Simulation summary

[GGA-PBEsol] DyNaSSe in R3m: density of states within about 0.2 eV of the Fermi energy = 1.478 states/eV per atom, mean Fermi speed = 0.463 10⁵ m/s, spin polarization around the Fermi energy = -99.79 %, largest atomic spin magnetic moment = 4.746 Bohr magnetons
[rMS-RPBEl] 1T-tantalum(IV) sulfide in P3̄m1, uniaxially strained by -0.75% along [112̄0]: density of states within about 0.2 eV of the Fermi energy = 0.493 states/eV per atom, mean Fermi speed = 5.360 10⁵ m/s
[OFR2] Nb2V3Mo in R-3m: density of states within about 0.2 eV of the Fermi energy = 0.793 states/eV per atom
[revTPSS] Fe3Pt2Pd3 in P-4m2, on the lattice of Fe3Pt2Ni3: density of states within about 0.2 eV of the Fermi energy = 0.814 states/eV per atom, spin polarization around the Fermi energy = -36.58 %, largest atomic spin magnetic moment = 2.909 Bohr magnetons
[MS-B86bl] MoNi7 in P-6m2: density of states within about 0.2 eV of the Fermi energy = 1.135 states/eV per atom
[PBEsol+SOC] USiS in P4/nmm, +2.4% biaxial strain in the (001) plane, other dimensions held: density of states within about 0.2 eV of the Fermi energy = 1.679 states/eV per atom, largest atomic spin magnetic moment = 1.301 Bohr magnetons, largest absolute orbital contribution to an atom's magnetic moment = 1.723 Bohr magnetons
[GGA-PBEsol] CuMg₂Ru in P4/mmm, +2% isotropic strain within the (110) plane: density of states within about 0.2 eV of the Fermi energy = 0.464 states/eV per atom, mean Fermi speed = 4.374 10⁵ m/s, strain-induced change in total energy = 6.364 meV/atom, half-trace of the in-plane stress tensor (compression negative) = 3.490 GPa
[WC] AsSeU in P4/nmm: density of states within about 0.2 eV of the Fermi energy = 1.908 states/eV per atom, spin polarization around the Fermi energy = 82.11 %, largest atomic spin magnetic moment = 2.039 Bohr magnetons [experimental value: ordered moment = 1.5 μB (ZrSiS type, for U)]